Calculated properties

the scandium titanium telluride ScTiTe4 in #10 was studied in r²SCAN+rVV10, where its position of the reflectivity dip equals 440 nm and its reflectance at the dip equals 29 %.
the hafnium zirconium indium nitride Hf2ZrInN in #123 was studied in r2SCAN, where its position of the reflectivity dip equals 640 nm and its reflectance at the dip equals 41 %.
Within r2SCAN, Y2ScInC in P4/mmm is found to have a position of the reflectivity dip of 500 nm and a reflectance at the dip of 46 %.
the tungsten selenide WSe2 in #12 was studied in r²SCAN+rVV10, where its position of the reflectivity dip equals 700 nm and its reflectance at the dip equals 31 %.
Within r²SCAN+rVV10, La8P3Se4S in #166 is found to have a position of the reflectivity dip of 680 nm and a reflectance at the dip of 5 %.
the calcium gold silicide Ca3Au7Si4 in #44 was studied in r2SCAN, where its position of the reflectivity dip equals 560 nm and its reflectance at the dip equals 50 %.
Within r2SCAN, the lanthanum palladium boride La2Pd6B in #164 is found to have a position of the reflectivity dip of 420 nm and a reflectance at the dip of 45 %.
Ba2Si3 in Cmcm was studied in r2SCAN, where its position of the reflectivity dip equals 610 nm and its reflectance at the dip equals 27 %.
Zr2AsN in #194 was studied in r2SCAN, where its position of the reflectivity dip equals 450 nm and its reflectance at the dip equals 46 %.
Within r2SCAN, the magnesium manganese niobium nitride Mg4MnNb3N8 in #166 is found to have a position of the reflectivity dip of 540 nm and a reflectance at the dip of 19 %.
Within r2SCAN, the titanium niobium nitride Ti4NbN5 in #12 is found to have a position of the reflectivity dip of 400 nm and a reflectance at the dip of 15 %.
Within r²SCAN+rVV10, SrSbAs in Pm is found to have a position of the reflectivity dip of 540 nm and a reflectance at the dip of 39 %.
Within r2SCAN, Y2ZnGa3 intermetallic in #44 is found to have a position of the reflectivity dip of 520 nm and a reflectance at the dip of 45 %.
Within r²SCAN+rVV10, Y8Bi3Te4Se in R-3m is found to have a position of the reflectivity dip of 720 nm and a reflectance at the dip of 23 %.
Within r²SCAN+rVV10, PmPo in #225 is found to have a position of the reflectivity dip of 530 nm and a reflectance at the dip of 13 %.
Within r2SCAN, CuAuGa4 in P4/mmm is found to have a position of the reflectivity dip of 570 nm and a reflectance at the dip of 64 %.